DFT results

Task: estimate the B3LYP-D4/C-PCM with no outer waters result for aqueous [Ga(NH3)2(H2O)4]³⁺ (octahedral, singlet).
Answer: O–H bond length of the H with the most positive partial charge 0.974 Å, zero-point vibrational energy (ZPVE) 471.5 kJ mol⁻¹ and CN(Ga) 6

Q: What does PBEsol + defect scattering theory give for a tungsten dopant on a copper site in AlCu (C2/m) (Cu 4i site having Al as its 1NN at 2.49 Å, cell setting with β = 125°) (remark: not checked against measurements)?
A: The Δρ<sub>0</sub>,avg/c in the dilute limit is 38.5 μΩ cm per at.%.

Task: estimate the r²SCAN result for a lithium dopant on a hafnium site in m-HfO<sub>2</sub> (spin-polarized, total moment 1 μB at charge state -2 and 0 μB at charge state -3) (remark: one charge is never the lowest (negative U); such energies were too low in their lab check).
Answer: E<sub>em</sub>^vert (e⁻ capture, initial q = -2) 2.69 eV

Q: What does transition-state theory on optB88-vdW//r2SCAN+rVV10 give for bis(diethylamino)silane adsorbed on a full inhibitor layer of (dimethylamino)trimethylsilane (bound by SiMe3(NMe2) → SiC5H14N* + ½ H2; 2.0 per nm²), less one molecule per cell, on bare tungsten(110) (A = 1.48 nm², P = 10 Pa) (remark: not checked against measurements; with estimated vibrations)?
A: The log10 of the equilibrium fractional coverage by the intact molecule at 250 °C, ignoring reactions is 0.0.

Task: estimate the r2SCAN+rVV10 result for a substrate-free Hf<sub>0.5</sub>Zr<sub>0.5</sub>O<sub>2</sub> film with a thickness of 8 cation layers, cut parallel to the (100) plane of the polar Pca21 crystal (polar axis [001], Hf planes alternating with Zr planes, O → 2 F substitution at a coverage of 2 per 26 Å² on each surface) (remark: not checked against measurements).
Answer: mean bond length of F bound to 1 cation (at the polarization's positive face) 1.90 Å, mean Bader charge of F bound to 1 cation (at the polarization's positive face) -0.67 e, ⟨d<sub>M</sub>–F⟩ for μ_2-F at the positive polar surface 2.09 Å, average Bader charge of F_2c on the P+ surface -0.73 e, ⟨d<sub>M</sub>–O⟩ for μ_3-O at the positive polar surface 2.12 Å and average Bader charge of O_3c on the P+ surface -1.33 e

Task: estimate the r²SCAN result for polar orthorhombic (Pca21) Hf0.5Zr0.5O2 with Mg on 3.12% of the cation sites and compensating vacancies on 1.56% of the O sites ((111) film at 0% biaxial strain, one quasi-random Zr16Hf15MgO63 cell) (remark: not checked against measurements).
Answer: mean strain-clamped static permittivity, electronic plus ionic 23.7, through-thickness static dielectric constant at fixed strain 23.9, mean optical dielectric constant 4.80, static relative permittivity ε<sub>r</sub> along the long axis a at constant strain 20.3, clamped static relative permittivity along b 25.3 and κ along the polar axis c (static, fixed strain) 25.4

Task: estimate the RPBE on rescaled r2SCAN geometries result for an excess oxygen atom in a-Ta<sub>50</sub>N<sub>32</sub>O<sub>18</sub> (saddle point that sets the percolation threshold energy in one cell, nearby Ta at 1.94, 2.01 and 2.10 Å, not ZPE-corrected) (remark: not checked against measurements; exchange with the host's own atoms wasn't searched, and may be easier; for H in metallic glasses such barriers are mostly above the measured ones; a learned potential made the glass).
Answer: activation energy for permeation per atom relative to triplet O<sub>2</sub> gas -0.94 eV and diffusion energy barrier 2.32 eV

Q: What does optB88-vdW//rev-vdW-DF2 give for the reaction RuCp2* → Ru(cyclo[CCHCHCHCH])(Cp)* + H* on Ru(0001) precovered with 1.9 (Cp) per nm² (surface cell area 1.59 nm²) (remark: the same calculation in rev-vdW-DF2 missed its lab check on clean surfaces' barriers; it binds differently on the clean surface)?
A: The E<sub>TS</sub>(covered) − E<sub>TS</sub>(clean), both relative to the gas phase is 0.14 eV.

Task: estimate the r²SCAN result for an H-occupied O vacancy in amorphous In-Zn oxide with In:Zn = 1:1 (defect charge -1, H lying 2.82 Å from the closest O and bound to Zn at 1.71 and 1.74 Å and to In at 2.35 Å) (remark: a learned potential made the glass; this method's wavenumbers just missed their lab check).
Answer: frequency of the highest harmonic H mode 1400 cm-1 and Bader charge on H -0.49 e

Task: estimate the ωB97X-D3(BJ) result for the reactant complex of the gas-phase ligand exchange MoO2Cl2 + Al(C2H5)3 → MoO2(C2H5)Cl + Al(C2H5)2Cl (singlet).
Answer: Al–Cl distance (bond formed in the reaction) 4.97 Å and Mayer bond order of the Al–Cl bond formed in the reaction 0.00

Q: What does PBEsol on r2SCAN+rVV10 geometries give for a rutile (100) TiO<sub>2</sub>/GeO<sub>2</sub> SL (3 + 3 cation layers per period, relaxed at zero stress, P2/m, referred to the ideal rutile unit cell axes) (remark: not checked against measurements)?
A: The mean Born effective charge Z*<sub>aa</sub> of Ti is 4.77 e, the bb component of the Born effective charge tensor averaged over Ti sites is 5.62 e, the avg. Ti Born effective charge (BEC, cc component) is 7.65 e, the mean Born effective charge Z*<sub>aa</sub> of Ge is 5.16 e, the bb component of the Born effective charge tensor averaged over Ge sites is 4.46 e and the avg. Ge Born effective charge (BEC, cc component) is 4.46 e.

Task: estimate the r2SCAN+rVV10 result for the reaction Si-N + HF → Si-F + H-N of one molecule with one Si-N bond in Hf<sub>2</sub>Si<sub>2</sub>O<sub>5</sub>N<sub>2</sub> glass (at one 1.69 Å bond picked for a low transition state, with the attacked Si bonded to 3 O and 1 N, and the leaving N to 1 Si and 3 Hf at angles of 95°, 97° and 138° to the bond, before the molecule comes) (remark: a learned potential made the glass).
Answer: Bader charge on the attacked Si atom 3.18 e and Bader charge q(N) of the leaving atom -1.96 e